We ran r2SCAN on NbZn3Zr4 [P4/mmm] and found that its states at the Fermi level per eV per atom of its element (Zr 4d) is 0.86, its states at the Fermi level per eV per atom of its element (Nb 4d) is 1.36 and its states at the Fermi level per eV per atom of its element (Zn 3d) is 0.013. We ran r2SCAN on GaIn3Pt [C2/m] and found that its states at the Fermi level per eV per atom of its element (Pt 5d) is 0.18, its states at the Fermi level per eV per atom of its element (In 5s) is 0.091, its states at the Fermi level per eV per atom of its element (In 5p) is 0.32, its states at the Fermi level per eV per atom of its element (Ga 4s) is 0.073 and its states at the Fermi level per eV per atom of its element (Ga 4p) is 0.23. We ran r2SCAN on Mn5Rh6Ti [Cmmm] and found that its states at the Fermi level per eV per atom of its element (Ti 3d) is 0.22, its states at the Fermi level per eV per atom of its element (Mn 3d) is 0.41 and its states at the Fermi level per eV per atom of its element (Rh 4d) is 0.52. We ran r2SCAN on Ag2In2LaMg2 [R-3m] and found that its states at the Fermi level per eV per atom of its element (La 5d) is 1.01, its states at the Fermi level per eV per atom of its element (La 4f) is 0.11, its states at the Fermi level per eV per atom of its element (Ag 4d) is 0.056, its states at the Fermi level per eV per atom of its element (In 5s) is 0.023 and its states at the Fermi level per eV per atom of its element (In 5p) is 0.77. We ran r2SCAN on AlHfMoTi [F-43m] and found that its states at the Fermi level per eV per atom of its element (Hf 5d) is 0.75, its states at the Fermi level per eV per atom of its element (Ti 3d) is 1.09, its states at the Fermi level per eV per atom of its element (Mo 4d) is 0.34 and its states at the Fermi level per eV per atom of its element (Al 3p) is 0.17. When Fe3Ni2Rh3 [Immm] is calculated with r2SCAN, the states at the Fermi level per eV per atom of its element (Fe 3d) is 0.33, the states at the Fermi level per eV per atom of its element (Ni 3d) is 0.49 and the states at the Fermi level per eV per atom of its element (Rh 4d) is 0.20. We ran r2SCAN on CoFeZr2 [P4/mmm] and found that its states at the Fermi level per eV per atom of its element (Zr 4d) is 0.43, its states at the Fermi level per eV per atom of its element (Fe 3d) is 0.47 and its states at the Fermi level per eV per atom of its element (Co 3d) is 0.21. When Pd8PtTe2 [C2/m] is calculated with r2SCAN, the states at the Fermi level per eV per atom of its element (Pd 4d) is 0.44, the states at the Fermi level per eV per atom of its element (Pt 5d) is 1.30, the states at the Fermi level per eV per atom of its element (Te 5s) is 0.053 and the states at the Fermi level per eV per atom of its element (Te 5p) is 0.44.